{"compound": "Cu2CdSnTe2Se2", "space_group": "C2", "system": "(100) surface", "method": "r2SCAN+rVV10", "ionization energy [eV]": 4.9}